formula & space group & system & theory & result \\
\hline
SnLa$_{2}$Se$_{5}$ & Pbam & (100) facet, d$_{slab}$ = 8.1 Å & DFT-PBEsol & electron affinity 5.3 eV \\
Sc$_{4}$CNSe$_{2}$ & P2/m & neutral $\mathrm{v_{C}}$, calculated in a cell of 32 atoms & DFT-r2SCAN & density of states within about 0.4 eV of the Fermi level 0.339 states/eV per atom \\
Zn$_{3}$PdPt$_{2}$Zr$_{3}$ & P31m & neutral $\mathrm{B_{i}}$, calculated in a cell of 27 atoms & r2SCAN+SOC & density of states within about 0.4 eV of the Fermi level 0.533 states/eV per atom \\
CdAt$_{2}$ & R$\bar{3}$m & 2D form, thickness 1 layer & rVV10 & hole mass (harmonic mean over directions) 0.573 m_e \\